* α-cristobalite SiO₂ (101) with silanol number αOH = 4.9 nm⁻² (single silanols), Al atom (bonded to 2 C and 2 Cl) of intact adsorbed [AlMe2Cl]2, at a coverage of 0.61/nm²: r²SCAN+rVV10 (remark: partly dissociated, with a bond stretched by over 18%) shortest Al-C bond distance 1.94 angstrom, Al-C bond length (max) 1.96 angstrom, shortest Al-Cl bond distance 2.22 angstrom, Al-Cl bond length (max) 2.32 angstrom, Δz above the uppermost heavy atom of the adsorbate-free surface 2.7 angstrom